DFT results

Task: estimate the HSE06 result for the complex formed by a Li dopant on a Ga site and a F dopant on a N site (Li_Ga–F_N) in gallium(III) nitride (charge +1, spin 1/2, about Cs symmetry, nucleus: Li with 3 N at 1.92 to 2.37 Å and 1 F at 2.07 Å, part of the defect, 2.37 Å from the atom with the most spin).
Answer: isotropic ⁷Li hyperfine coupling a -6.76 MHz, axial ⁷Li hyperfine coupling b (A∥ = a + 2b) 2.84 MHz, quadrupole coupling eQVzz/h of ⁷Li 0.41 MHz, field-gradient asymmetry η 0.46, net spin on the atom (in its Voronoi cell) 0.026 electrons and net s spin on the atom (in its PAW sphere) -0.001 electrons